Calculated properties

At the PET-MAD-S 1.6 (machine-learned potential) level, cubic Li2TlAl (space group Fm-3m) shows a lowest optical phonon frequency at Γ (imaginary shown as negative) of 126.8 cm⁻¹. At the DFT (PBE) level, trigonal YbMg2SbBi (space group P3m1) (-1.5% uniaxial strain parallel to [0001]) shows an a-axis lattice constant of 4.734 Å, a c-axis lattice parameter of 7.491 Å, a density of 6.309 g/cm³, a nearest-neighbor distance averaged over all atoms of 2.974 Å, a shortest center-to-vertex distance in the Mg coordination polyhedron of 2.890 Å and a maximum first-shell Mg–neighbour separation r_max of 3.368 Å.